Co2MnAl (space group P4/mmm) by HSE12s -> calculated band gap 0.0 eV
TaNbPt (space group Fmmm) by HSE06 -> calculated band gap 0.0 eV
Rb2Te (rubidium telluride) (space group P4/nmm) by HSE06 -> calculated band gap 2.4 eV [experimental value: Rb2Te (phase not stated): band gap 3.3 eV]
HfSn2O6 (space group P-31m), +2.4% [0001] uniaxial strain, lateral dimensions fixed by PBEsol -> calculated band gap 2.8 eV
Hf4InGeN2 (space group P-6m2), lattice fixed to that of Hf4InSnN2 by HSE06 -> calculated band gap 0.0 eV
Al4NP2As (space group P-4m2) by HSE06 -> calculated band gap 1.7 eV
ZrTiSi (space group P-62m) by mBEEF -> calculated band gap 0.0 eV
MgZn2S3 (space group I-4m2), applied [001]–[110] shear of +2.25% by GW (G0W0@r2SCAN) -> calculated band gap 3.9 eV
Hf6Ga2C (space group P4/mmm) by HSE12s -> calculated band gap 0.0 eV
Ba2ScO3F (space group P4/nmm) by r2SCAN -> calculated band gap 4.0 eV
ScZrW4 (space group F-43m), -2.25% biaxial strain in the (111) plane, other dimensions held by HSE06 -> calculated band gap 0.0 eV
Cs4KNaAt6 (space group C2/m) by rSCAN -> calculated band gap 3.4 eV
CsAuS (space group Cmcm) by MGGAC -> calculated band gap 2.5 eV
ordered Mg0.25Cd0.75S0.5Se0.5 (space group R3m), -1% (0001) biaxial strain by DSH -> calculated band gap 1.2 eV
MgSc3O (space group Pm-3m), +3% shear strain between [110] and [001] by LDA -> calculated band gap 0.0 eV
Al2Si2O7 (space group C2/m) by r2SCAN -> calculated band gap 6.2 eV